First-principles data

clean surface of InGaZnO<sub>4</sub> in the amorphous phase, surface Zn atom (bonded to 3 O, and to N of the adsorbate; 1.6 Å below the adsorbate-free surface's top heavy atom) beside reacted Ti(NMe2)4 (split into C6H18N3Ti (on O and Zn) and C2H6N (on Ga)), adsorbed at a surface density of 0.86 × 10¹⁴ per cm² / HSE06 ΔSCF on r²SCAN+rVV10 geometries (remark: its lab check passed, but had no case like this; one small patch, and a learned potential made the glass; other products may be lower) / binding energy offset of the zinc 2p3/2 photoemission peak from the substrate's own peak: -0.06 eV
Cl atom elimination from CoCl<sub>2</sub>(AsH<sub>3</sub>) upon gas-phase electron capture to leave the CoCl(AsH<sub>3</sub>)⁻ anion / ωB97M-V//ωB97X-D3(BJ) (remark: not checked against measurements; a ground state's spin is unsure; spin-contaminated) / thermochemical onset at 0 K: 3.06 eV
reaction of HF with Si(GeH<sub>3</sub>)<sub>2</sub>(OH)–GeH<sub>3</sub> (model compound for SiGe) that cleaves the Si–Ge linkage in aqueous solution, 3 added explicit waters, c(etchant) = 1 mol/L, along the associative path / r²SCAN-D4/SMD//B3LYP-D4 (remark: this method missed its lab check; in ωB97M-V/SMD it lies below a neighboring minimum, so is no barrier from that side) / Gibbs free energy of the first transition state (Si-F bond formation and 2 H transfers) relative to the separated reactants at 25 °C: 49.4 kJ/mol / Gibbs free energy of TS3 (2 H transfers) relative to the separated reactants at 25 °C: 45.5 kJ/mol
methylated amorphous SiO<sub>2</sub> with 2.8 × 10¹⁴ Si-CH<sub>3</sub>/cm² and 1.4 × 10¹⁴ OH/cm² (SiOCH model), reaction MeSH → SMe* + H* (by S-H scission, opening one of the surface's Si-O bonds; MeSH = methanethiol), simulation cell cross-section 1.45 nm² / r²SCAN+rVV10 (remark: this method missed its lab check on barriers; one patch of a glass that a learned potential made; the slab may have a lower form) / E<sub>a</sub> from the adsorbed state: 1.44 eV / E<sub>TS</sub> relative to the separated reactants: 0.89 eV
adsorbed Re cluster of size n = 6 on W(110), lowest-energy isomer identified, without surface reaction / RPBE (remark: the same calculation in r2SCAN+rVV10 missed its lab check) / binding energy per atom relative to isolated adatoms (positive = bound): 0.16 eV / detachment energy of one atom to an isolated adatom: 0.40 eV / excess energy per atom relative to the bulk metal: 0.64 eV / average binding energy per atom of the supported cluster, free-atom reference (positive = bound): 6.41 eV / fragmentation energy, N → 4 + 2 atoms, both fragments adsorbed: 0.82 eV / fragmentation energy, N → 3 + 3 atoms, both fragments adsorbed: 0.82 eV
Mo at the Σ5 (310)[001] symmetric tilt grain boundary in fcc Cu, one solute atom per 0.81 nm² / DFT (r2SCAN) (remark: this method missed its lab check) / segregation energy at the most stable site, relative to a substitutional site in bulk Cu (negative = favorable segregation): -0.82 eV
MoO(NH<sub>2</sub>)Cl* dissociation to MoOCl* + NH<sub>2</sub>* on β-Mo<sub>2</sub>N(001) (Mo/N termination) / harmonic transition-state theory on r²SCAN+rVV10//rev-vdW-DF2 (remark: the same calculation in rev-vdW-DF2 missed its lab check on barriers) / log₁₀ of the forward rate constant k<sub>f</sub> (s⁻¹) at 200 °C: 5.6 / log₁₀ of the forward rate constant k<sub>f</sub> (s⁻¹) at 300 °C: 6.9 / log₁₀ of the forward rate constant k<sub>f</sub> (s⁻¹) at 400 °C: 7.8 / log10 of the reverse rate constant in s⁻¹ at 300 °C, per site at unit coverages: 7.8
O vacancy in amorphous Ga–Zn–O with a cation ratio Ga:Zn of 2:1, S7 (168-atom structural model) / HSE06 + transition-state theory with r²SCAN prefactors (remark: a learned potential made the glass; not checked against measurements; corrected for the glass's own relaxation) / common logarithm of the defect's diffusion coefficient in cm² s⁻¹, charge state +2, 100 °C: -25.0 / common logarithm of the defect's diffusion coefficient in cm² s⁻¹, charge state +2, 200 °C: -20.0 / common logarithm of the defect's diffusion coefficient in cm² s⁻¹, charge state +2, 300 °C: -16.7 / common logarithm of the defect's diffusion coefficient in cm² s⁻¹, charge state +2, 400 °C: -14.5
SiH<sub>2</sub>F<sub>2</sub>(ads) → SiH<sub>2</sub>F(ads) + F(ads) on the Rh(211) surface / rev-vdW-DF2 (remark: this method missed its lab check; it probably has a faster way to split; only an estimate, as no saddle converged; a reactant or product has no intact minimum) / apparent activation energy relative to the gas-phase reactant: -1.03 eV
Al<sub>2</sub>O<sub>3</sub> (amorphous, 7.2 surface OH per nm²), surface O atom (bonded to H and Al, and to B of the adsorbate; 0.2 Å below the adsorbate-free surface's top heavy atom) beside intact adsorbed BF3, adsorbed at a surface density of 0.90 × 10¹⁴ per cm² / r²SCAN on r²SCAN+rVV10 geometries (remark: one small patch, and a learned potential made the glass; the surface is metastable, as it has a lower form; a bond of the surface opens) / O Bader charge (ground state): -1.48 e / Q<sub>Bader</sub> of O (final state, incl. core-hole charge): -0.88 e
bare Ir(111) substrate, ordered monolayer of the thiol C12H26S (R-SH → RS* + ½ H2, R = dodecyl), 1-molecule cell, 3.93 molecules/nm² / r²SCAN+rVV10 on rev-vdW-DF2 geometries (remark: this kind of calculation missed its lab check; such changes were mostly too negative) / ΔWF upon coating: -1.96 eV
β-Si<sub>3</sub>N<sub>4</sub>(0001) with surface group densities of 6.0 nm⁻² (OH) and 6.0 nm⁻² (NH), reaction O-H* + HfCl4 → O-HfCl3* + HCl at a full inhibitor layer of (dimethylamino)trimethylsilane (bound by SiMe3(NMe2) + H* → SiC3H9* + C2H7N; 2.0 per nm²), simulation cell cross-section 1.50 nm² / HSE06-D3(BJ)//r²SCAN+rVV10 (remark: not checked against measurements; the slab has a lower form) / E(separated products) − E(separated reactants): 0.41 eV
elementary step SiH<sub>2</sub>I* + * → SiH<sub>2</sub>* + I* on tetragonal MoSi<sub>2</sub>(112) with Si termination / harmonic transition-state theory on rev-vdW-DF2 (remark: this method missed its lab check on barriers) / log₁₀ of the forward rate constant k<sub>f</sub> (s⁻¹) at 200 °C: 8.5 / log₁₀ of the forward rate constant k<sub>f</sub> (s⁻¹) at 300 °C: 9.2 / log₁₀ of the forward rate constant k<sub>f</sub> (s⁻¹) at 400 °C: 9.6 / log10 of the reverse rate constant in s⁻¹ at 300 °C, per site at unit coverages: 5.0
CH<sub>3</sub>NCH* dissociation to CH<sub>3</sub>NC* + H* on Si-terminated RhSi(011), a MnP-type structure indexed with b < a < c / harmonic transition-state theory on r²SCAN+rVV10//rev-vdW-DF2 (remark: the same calculation in rev-vdW-DF2 missed its lab check on barriers) / log₁₀ of the forward rate constant k<sub>f</sub> (s⁻¹) at 200 °C: 0.6 / log₁₀ of the forward rate constant k<sub>f</sub> (s⁻¹) at 300 °C: 2.8 / log₁₀ of the forward rate constant k<sub>f</sub> (s⁻¹) at 400 °C: 4.4 / log10 of the reverse rate constant in s⁻¹ at 300 °C, per site at unit coverages: 8.2
W on Ga's site with added H near the interface of amorphous HfO2 on amorphous InGa3Zn2O8, 5.8 Å into the amorphous InGa3Zn2O8 from interface 1 / hybrid DFT (HSE06) (remark: one site in one model; includes a wider rearrangement of the stack; not checked against measurements) / E<sub>b</sub>(H) at constant q = +3 (vs. free H atom, E<sub>b</sub> > 0 means bound): 2.77 eV / binding energy of H relative to a free H atom (positive if bound), Fermi level at the VBM of amorphous InGa<sub>3</sub>Zn<sub>2</sub>O<sub>8</sub>: 5.43 eV / hydrogen binding energy (positive when bound, relative to the free atom) for a midgap Fermi level in amorphous InGa<sub>3</sub>Zn<sub>2</sub>O<sub>8</sub>: 4.00 eV / dissociation energy for release of a free H atom, E<sub>F</sub> = E<sub>CBM</sub> of a-InGa<sub>3</sub>Zn<sub>2</sub>O<sub>8</sub>: 2.77 eV
Cu at the Σ9 (221)[1-10] symmetric tilt grain boundary in bcc Mo, most stable site, one solute atom per 0.89 nm² / DFT (r2SCAN) / minimum Cu-Mo distance from the solute: 2.41 Å / Bader charge of the Cu solute: -0.63 e / copper solute atomic volume from Voronoi analysis: 14.2 Å³